Computed values

| compound | space group | system | method | substitutional energy [eV] |
|---|---|---|---|---|
| SnSi2O6 | C2 | point defect Bi_Sn, on 1 of 4 sublattice sites | PBEsol | 2.44 |